At the r2SCAN level, the CsCl-type IrAl(110)–O–CsCl-type IrAl(110) junction with 15.8 O atoms per nm² (listed from the bottom up, close-packed rows parallel) (remark: an idealized interface; a lower structure may exist) shows a Q_Bader/A of the O of -27.8 e/nm².